DFT results

When Ca at the Ni position in L12 SnNi$_{3}$ (8.33% Ca) is calculated with r2SCAN, the avg. dopant–NN distance (12 neighbors) is 2.801 angstrom and the change in average atomic volume is 8.466 %. When Bi at the Sr position in SrLiP (space group P$\bar{6}$m2) (1 in 8) is calculated with r2SCAN (remark: doubtful: the result may have an error that comes from the set-up or the analysis), the avg. dopant–NN distance (12 neighbors) is 3.239 angstrom. We ran r2SCAN on Ta at the Pt position (site 3 of 3) in tetragonal AlPt$_{3}$ (space group P4/mbm) (1 in 24) (remark: doubtful: a label or description may not fit the structure that was computed) and found that its avg. dopant–NN distance (12 neighbors) is 2.795 angstrom. We ran r2SCAN on Ga substituting for Au (next to 9 Au and 3 Sn) in Au5Sn (space group R32) (1 in 20) and found that its avg. dopant–NN distance (12 neighbors) is 2.942 angstrom and its change in average atomic volume is 0.057 %. When Gd at the Sr position in cubic perovskite strontium titanium oxide (1 in 8) is calculated with PBEsol (remark: doubtful: the cell's symmetry or starting geometry may have kept it from a lower structure), the avg. dopant–NN distance (12 neighbors) is 2.683 angstrom and the change in average atomic volume is -0.398 %. When Ru substituting for Ir in L10 VIr (space group P4/mmm) (1 in 16) is calculated with r2SCAN (remark: doubtful: the cells may differ in a second way, such as a distortion that only some of them made, so their differences needn't come from the stated change), the avg. dopant–NN distance (12 neighbors) is 2.700 angstrom. We ran PBEsol on Zr substituting for Fe in Fe3Ge (space group Pm-3m) (16.7% Zr) and found that its avg. dopant–NN distance (12 neighbors) is 2.626 angstrom and its change in average atomic volume is 5.526 %. We ran PBEsol on Cs at the K position in NiLiK$_{2}$F$_{6}$ (space group Fm$\bar{3}$m) (1 in 6) and found that its avg. dopant–NN distance (12 neighbors) is 2.951 angstrom and its change in average atomic volume is 5.841 %. We ran r2SCAN on Ta substituting for Sr in cubic perovskite SrFeO3 (space group Pm-3m) (1 in 7) (remark: doubtful: the result may have an error that comes from the set-up or the analysis) and found that its avg. dopant–NN distance (12 neighbors) is 2.474 angstrom. We ran r2SCAN on Ga substituting for Al in tau-MnAl (space group P4/mmm) (1 in 16) and found that its avg. dopant–NN distance (12 neighbors) is 2.666 angstrom and its change in average atomic volume is 0.067 %. We ran r2SCAN on Ta at the Ca position in cubic monocalcium silicate perovskite (space group Pm$\bar{3}$m) (1 in 8) (remark: doubtful: the cell's symmetry or starting geometry may have kept it from a lower structure) and found that its avg. dopant–NN distance (12 neighbors) is 2.536 angstrom. When Tl at the K position in GaLiK$_{2}$F$_{6}$ (space group Fm$\bar{3}$m) (1 in 6) is calculated with HSE06, the avg. dopant–NN distance (12 neighbors) is 2.930 angstrom and the change in average atomic volume is 2.782 %. When Sc at the Sr position in TaTiSr$_{2}$O$_{6}$ (space group Fm$\bar{3}$m) (1 in 8) is calculated with r2SCAN (remark: doubtful: the cell's symmetry or starting geometry may have kept it from a lower structure), the avg. dopant–NN distance (12 neighbors) is 2.756 angstrom. We ran PBEsol on Ce substituting for Ti in Ti3Sn (space group Pm-3m) (1 in 24) and found that its avg. dopant–NN distance (12 neighbors) is 2.968 angstrom and its change in average atomic volume is 1.448 %. We ran PBEsol on Zn at the Tl position in NiCuTl$_{2}$F$_{6}$ (space group P4/mmm) (1 in 6) (remark: not the ground state; doubtful: the result may have an error that comes from the set-up or the analysis) and found that its avg. dopant–NN distance (12 neighbors) is 2.634 angstrom. We ran r2SCAN on Bi at the Pd position in InPd$_{3}$ (space group Pm$\bar{3}$m) (1 in 24) and found that its avg. dopant–NN distance (12 neighbors) is 2.910 angstrom and its change in average atomic volume is 2.159 %. We ran r2SCAN on Se at the Te position in K$_{2}$RbTeH (space group P4/mmm) (1 in 8) and found that its avg. dopant–NN distance (12 neighbors) is 3.776 angstrom. We ran r2SCAN on Cd at the Au position (site 1 of 3) in Cu$_{3}$Au$_{5}$ (space group Cmmm) (1 in 20) and found that its avg. dopant–NN distance (12 neighbors) is 2.839 angstrom and its change in average atomic volume is 0.280 %. We ran r2SCAN on As substituting for Cu in L12 PdCu3 (space group Pm-3m) (8.33% As) and found that its avg. dopant–NN distance (12 neighbors) is 2.638 angstrom and its change in average atomic volume is 1.932 %. When Si at the In position in SnInY$_{4}$C$_{2}$ (space group P$\bar{6}$m2) (1 in 4) is calculated with r2SCAN (remark: doubtful: the result may have an error that comes from the set-up or the analysis), the avg. dopant–NN distance (12 neighbors) is 3.500 angstrom. We ran r2SCAN on Fe at the Co position (next to 6 Co, 2 Pd and 4 Pt) in PdPt$_{2}$Co$_{5}$ (space group I4/mmm) (1 in 20) and found that its avg. dopant–NN distance (12 neighbors) is 2.637 angstrom. We ran r2SCAN on Ga at the Al position in A15 triniobium aluminide (25% Ga) (remark: doubtful: the cells may differ in a second way, such as a distortion that only some of them made, so their differences needn't come from the stated change) and found that its avg. dopant–NN distance (12 neighbors) is 2.902 angstrom. When Y at the Ba position (site 2 of 2) in BiHf$_{2}$Ba$_{3}$O$_{9}$ (space group P$\bar{3}$) (1 in 9) is calculated with PBEsol (remark: doubtful: the result may have an error that comes from the set-up or the analysis), the avg. dopant–NN distance (12 neighbors) is 2.848 angstrom. We ran r2SCAN on Ag at the Co position (next to 4 Mn and 8 Ni) in Ni$_{4}$Co$_{2}$FeMn (space group P4/mmm) (1 in 8) and found that its avg. dopant–NN distance (12 neighbors) is 2.597 angstrom. We ran r2SCAN on a substitutional Ag dopant in hcp magnesium metal (1 in 36) and found that its avg. dopant–NN distance (12 neighbors) is 3.095 angstrom and its change in average atomic volume is -1.496 %. We ran r2SCAN on La substituting for Yb in Yb4Os7Ge6 (space group Im-3m) (1 in 8) (remark: doubtful) and found that its avg. dopant–NN distance (12 neighbors) is 3.028 angstrom. We ran r2SCAN on Sb substituting for Sn in Fe3SnC (space group Pm-3m) (1 in 8) (remark: doubtful: the cells may be in different spin or electronic states, so their differences needn't come from the stated change) and found that its avg. dopant–NN distance (12 neighbors) is 2.660 angstrom. We ran r2SCAN on Zn at the Al position in β-Mn-type Al$_{2}$Mo$_{3}$C (1 in 16) (remark: doubtful: the cells may differ in a second way, such as a distortion that only some of them made, so their differences needn't come from the stated change) and found that its avg. dopant–NN distance (12 neighbors) is 2.803 angstrom. When Ba substituting for Sr (site 1 of 2) in LiSr3Ru2O9 (space group P-3) (1 in 9) is calculated with r2SCAN (remark: doubtful: the cell's symmetry or starting geometry may have kept it from a lower structure), the avg. dopant–NN distance (12 neighbors) is 2.802 angstrom. We ran r2SCAN on Lu at the Ba position in orthorhombic barium titanium oxide (25% Lu) (remark: doubtful: the result may have an error that comes from the set-up or the analysis) and found that its avg. dopant–NN distance (12 neighbors) is 2.755 angstrom. When Pb at the In position in InAuMg$_{2}$ (space group P4/mmm) (1 in 8) is calculated with r2SCAN, the avg. dopant–NN distance (12 neighbors) is 3.236 angstrom and the change in average atomic volume is 0.228 %. When Sn at the Zn position (site 3 of 4) in Zn$_{8}$RhMg$_{3}$ (space group R3m) (12.5% Sn) is calculated with r2SCAN, the avg. dopant–NN distance (12 neighbors) is 3.031 angstrom and the change in average atomic volume is 13.04 %.